Computed values

trigonal Mg₂Ti₄CN(11-20) slab (No. 164), d_slab = 7.6 Å / SOGGA / density of electronic states g(E) within roughly 0.2 eV on either side of the Fermi level 0.938 states/eV per atom
monoclinic In₃Al₂N₃P₂(010) slab (No. 8), d_slab = 7.2 Å / r2SCAN meta-GGA / avg. NN distance rNN 2.037 Å / film thickness (nucleus to nucleus) 6.909 Å / minimum distance between any two atoms 1.790 Å
zircon-type ZrSiO₄, W_Zr, site fraction 1/8 / r²SCAN+rVV10 / net spin magnetisation per cell 2 Bohr magnetons / highest spin moment of any atom 1.191 Bohr magnetons
Ta5Co (C2/m), (100) surface, 4.8 Å film / HSE06 hybrid DFT / magnetization M 0.46 μB per atom
hexagonal barium palladium phosphide BaPdP(11-20) slab (No. 194), d_slab = 4.2 Å / HSE06 hybrid DFT / electron work function 2.76 eV
triclinic Cs₂GeSe₄ (No. 2) / HSE06 hybrid DFT / calculated maximum bandgap in the neighbourhood of the Fermi energy 2.632 eV / calculated highest occupied to lowest unoccupied eigenvalue gap 2.632 eV
hexagonal sodium iron hydride NaFeH₃(11-20) slab (No. 194), d_slab = 5.0 Å / DFT (PBEsol) / magnetization M 0.35 μB per atom
monoclinic manganese gold selenide MnAuSe₄ (No. 10), Br_Se (next to 2 Au and 1 Mn), with 12.5% bromine / PBEsol+DMFT / long-time d-shell moment in the paramagnet (maximum over sites) 2.733 Bohr magnetons / largest instantaneous d-shell moment m_inst 3.061 Bohr magnetons
monoclinic intermetallic Ta₃W₁₂Mo (No. 12), Zr_W (site 5 of 6), site fraction 1/36 / DFT (PBEsol) / density of electronic states g(E) within roughly 0.4 eV on either side of the Fermi level 0.433 states/eV per atom
monoclinic bismuth selenide Bi₂Se₃ (No. 11) / r2SCAN meta-GGA / formation energy per atom -0.43 eV atom⁻¹; vs lab value: Bi2Se3 (R-3m): formation enthalpy = -139.95 kJ/mol
rhombohedral YScCSe (No. 160) / r2SCAN meta-GGA / V/N 18.3 Å^3/atom
Ta2Nb2W5 (Immm) / HSE06 hybrid DFT / calculated E_gap 0.00 eV
NbCoAs (Pnma), (010) surface, 5.6 Å film / r2SCAN meta-GGA / density of electronic states g(E) within roughly 0.2 eV on either side of the Fermi level 0.872 states/eV per atom
triclinic intermetallic ZrTiZn₄Al₁₀ (No. 2) / r2SCAN meta-GGA / V/N 16.4 Å^3/atom
monoclinic Pt₄S₄Se₃Te (No. 6) / vdW-DF2 / density of electronic states g(E) within roughly 0.4 eV on either side of the Fermi level 0.198 states/eV per atom
rhombohedral CaYTeSe(11-20) slab (No. 160), d_slab = 8.4 Å / PET-OMAD-S (machine-learned potential) / specific surface energy 0.77 J m⁻²